Computed values

monoclinic Sc2GaAlN4 in No. 12, neutral vacancy on the N sublattice (V_N) (next to 2 Al, 1 Ga and 3 Sc), vs. pure elements, 32 atoms/cell / BLYP (remark: doubtful: it includes the strain energy of another functional's geometry) / formation energy: 3.43 eV